According to GGA-PBEsol, the (11-20) surface of CePdSb [P63/mmc] (4.6 Å film) has a magnetic moment of 0.3 μB/atom. According to r²SCAN, a Mg-on-Ti substitution (Mg_Ti) (12-fold site) in Ti-Cu-Ga compound Ti6CuGa2 [P-62m] (1 in 18) has a substitution energy of 0.4 eV. At the GGA-PBEsol level, the rock-salt GaTe (001) surface [Fm-3m] (11.6 Å film) shows a density of states within about 0.2 eV of the Fermi level of 0.374 states/eV per atom. According to GGA-PBEsol, a Ge-on-As substitution (Ge_As) (next to 3 Al and 1 In) in indium aluminum arsenide In4Al3As7 [Imm2] (1 in 14) has a substitution energy of 1.5 eV. At the r²SCAN level, the (100) surface of YbNi2B2C [I4/mmm] (3.5 Å film) shows a surface energy of 2.2 J/m2. At the PET-OMat-S (machine-learned potential) level, the Mn-Ni-Ga compound MnNi3Ga [C2/c] shows a formation energy of -0.2 eV/atom. At the HSE06+D3(BJ) level, a Se-on-Te substitution (Se_Te) (site 7 of 8) in niobium tungsten molybdenum telluride NbWMo2Te8 [Pm] (1 in 32) (remark: doubtful: it includes the strain energy of another functional's geometry) shows a substitution energy of -0.3 eV. According to GGA-PBEsol, La2CoMnO6 [R-3] has a density of states within about 0.2 eV of the Fermi level of 0.529 states/eV per atom, a spin polarisation near the Fermi level of -84.61 %, a shear modulus (Hill average) of 44.80 GPa, a Young's modulus (Hill average) of 124.1 GPa, an elastic constant C11 of 241.3 GPa and an elastic constant C12 of 167.1 GPa. At the SCAN+rVV10 level, the (010) surface of PbSn2Te3 [Immm] (15.9 Å film) (remark: doubtful: it includes the strain energy of another functional's geometry) shows a surface energy of 0.3 J/m2. According to r²SCAN, a (100)-oriented surface of Co-Pt-Ni compound Co2Pt5Ni3 [C2/m] (16.3 Å film) has a work function of 4.7 eV. According to PBEsol+DMFT, Te substituting for V in 1T-VS2 [P-3m1] (1 in 9) has a largest lasting moment of a d shell in the paramagnet of 0.485 μB and a largest instantaneous moment of a d shell of 1.914 μB. At the r2SCAN+D4 level, Rb5H3Cl2 [C2/m] shows an electron effective mass of 0.70 m_e. At the PBEsol+DMFT level, La2Mn2O3Se2 [I4/mmm] (remark: not the ground state) shows a largest lasting moment of a d shell in the paramagnet of 4.731 μB and a largest instantaneous moment of a d shell of 4.759 μB. At the vdW-DF2 level, a Pd-on-Ti substitution (Pd_Ti) in LN-type ZnTiO3 (1 in 8) (remark: doubtful: it includes the strain energy of another functional's geometry) shows a substitution energy of 8.9 eV. According to r²SCAN, a Pt-on-Ta substitution (Pt_Ta) in wolframite-type InTaO4 (1 in 4) has a calculated widest gap near the Fermi level of 2.086 eV and a calculated gap between filled and empty levels of 0.294 eV. At the mBEEF level, the (110) surface of TiIr2In [P4/mmm] (10.5 Å film) shows a density of states within about 0.2 eV of the Fermi level of 0.571 states/eV per atom.